Simulation summary

DFT (r2SCAN) run on BaCoO2 (#152) finished: net moment = 0.0 μB/atom
DFT (r2SCAN) run on ScMnWO6 (#15) finished: net moment = 0.4 μB/atom
DFT (PBEsol) run on siderite (ferrous carbonate) (remark: not the ground state) finished: net moment = 0.0 μB/atom
DFT (PBE) run on titanium dibromide (TiBr2) (#225) finished: net moment = 0.7 μB/atom
LDA+U run on Bi2RuAlO6 (#148) finished: net moment = 0.1 μB/atom
DFT (PBEsol) run on NiFe2 (#225) finished: net moment = 2.2 μB/atom
PBE+U run on Ca2MnGeO5 (#8) finished: net moment = 0.2 μB/atom
DFT (PBE) run on TiNbO4 (I41md) finished: net moment = 0.1 μB/atom
DFT (PBEsol) run on LiV2O4 (#11) finished: net moment = 0.4 μB/atom
DFT (PBEsol) run on Mg2Mn3O8 (C2/m) finished: net moment = 0.7 μB/atom
DFT (PBEsol) run on FeCoO4, free-standing 2D crystal, +2% biaxial strain in its plane finished: net moment = 0.5 μB/atom
SCAN run on MnFe2Pt2Ni7 (Pmmm) finished: net moment = 1.4 μB/atom
DFT (PBE) run on RuCu2Co2 (I4/mmm), on the lattice of RuRh2Co2 finished: net moment = 0.7 μB/atom
DFT-LDA run on rutile cobalt fluoride, +0.8% biaxial strain in the (001) plane finished: net moment = 1.0 μB/atom
DFT (PBE) run on CoFe (Cmmm) finished: net moment = 2.1 μB/atom; vs experiment: CoFe (phase not stated): saturation moment per atom = 2.4 μB (293 K)
SCAN run on BaCaFe2O6 (P4/mmm), spins ferromagnetic finished: net moment = 0.8 μB/atom
DFT-LDA run on FeCoGe2 (#4) finished: net moment = 0.3 μB/atom
DFT (PBE) run on TiSi2C2Sn (P3m1) finished: net moment = 0.1 μB/atom
DFT (PBE) run on Fe3CoB4 (#6), -3% uniaxial strain along [010] finished: net moment = 0.4 μB/atom
DFT (PBE) run on CaCo9Zn2 (#166) finished: net moment = 1.2 μB/atom
DFT (r2SCAN) run on FeCoMn (#156) finished: net moment = 2.1 μB/atom
DFT (PBE) run on TiRuO4 (#65), +1.5% biaxial strain in the (100) plane finished: net moment = 0.2 μB/atom
PBEsol+D3 run on CuSn3O4, free-standing 2D crystal finished: net moment = 0.0 μB/atom
DFT (PBE) run on Mn2Co3Pd3 (#115) (remark: doubtful) finished: net moment = 1.6 μB/atom
DFT (r2SCAN) run on MoVS4 (#187), -3.6% biaxial strain in the (0001) plane finished: net moment = 0.2 μB/atom
DFT (PBEsol) run on SrEuRu4Al6 (#191) finished: net moment = 0.6 μB/atom
PBE+U run on Eu6Pd6Si17 (#121) finished: net moment = 0.5 μB/atom
DFT (PBEsol) run on MnFeNi2 (#44), +0.5% biaxial strain in the (100) plane finished: net moment = 0.0 μB/atom
DFT-LDA run on hcp cobalt (#194), +3.6% biaxial strain in the (0001) plane, other dimensions held finished: net moment = 1.6 μB/atom; vs experiment: unstrained Co (hexagonal, P63/mmc): saturation moment per atom = 1.715 μB (near 0 K)
DFT (r2SCAN) run on Sr2MnB6O12 (#148) finished: net moment = 0.2 μB/atom
rev-vdW-DF2 run on Mn5FeSn2 (Amm2), -2.4% biaxial strain in the (010) plane finished: net moment = 1.2 μB/atom
DFT (PBEsol) run on TiHf2NbO8 (#65), +2.4% biaxial strain in the (001) plane finished: net moment = 0.1 μB/atom